Crystal, Space group, Case, Method, Remark, Result, measured
HfFePt2, "P4/mmm, no. 123", -, HISS, -, calculated band gap 0.00 eV, -
Ca2Sb2O7, "C2/m, no. 12", -, DFT-r2SCAN, doubtful, hole mass (harmonic mean over directions) 2.397 m_e, -
Ga4PAs2Sb, R3m, -, PET-OMat-S (machine-learned potential), -, elastic constant C44 32.01 GPa; Poisson's ratio (Hill average) 0.238; Vickers hardness (empirical estimate) 5.331 GPa; longitudinal speed of sound in a polycrystal 4.574 km/s; transverse speed of sound in a polycrystal 2.680 km/s; elastic Debye temperature 304.4 K, -
Zn3TeS2, I212121, +2% biaxial strain in the (001) plane, DFT (LDA), -, volume 19.8 Å³/atom, -
Lu4PAsBiSb, P2/m, -, MACE-MPA-0 (machine-learned potential), -, bulk modulus 69 GPa, -
CsMgP, "P4/nmm, no. 129", -, DFT-PBEsol, -, volume 28.0 Å³/atom, -
YPd2Sn, "Fm-3m, no. 225", under 10 GPa, r2SCAN+SOC, -, calculated band gap 0.00 eV, "YPd2Sn (D0_3 (BiF3 type), Fm-3m) at ambient pressure: band gap 0 eV (a metal, no gap)"
InSbS3, "Cmc21, no. 36", uniaxial strain ∥ [010]: +2.4%, HSE06+D3(BJ), -, calculated band gap 1.10 eV, -